Simulation summary

ilmenite-type ZnGeO₃ (R3̄) / HSEsol / hole effective mass mh* harmonically averaged over directions: 1.882 m_0